- cubic perovskite SnPbO3: r²SCAN CBM effective mass 0.27 mₑ
- Al3In4ScN8 (No. 6), with the lattice vectors of ScGa4Al3N8: GGA-PBEsol CBM effective mass 0.25 mₑ
- Li2TaNbO6 (P4/m), at 10 GPa: MS2 CBM effective mass 0.47 mₑ
- Cd2K3Cl7 (No. 139), under biaxial strain of -2.25% in the (100) plane: r²SCAN CBM effective mass 0.46 mₑ
- AlInP2 (No. 160), -1.2% uniaxial strain parallel to [11-20]: DFT-LDA CBM effective mass 0.36 mₑ
- SnRb4S4 (No. 215): GGA-PBE CBM effective mass 0.42 mₑ
- GeSc4Te7 (No. 164), under biaxial strain of -1.6% in the (0001) plane: vdW-DF-cx CBM effective mass 0.59 mₑ
- AuNaCs2Cl6 (No. 139), external pressure of 1.5 GPa: PBE+D3 CBM effective mass 1.30 mₑ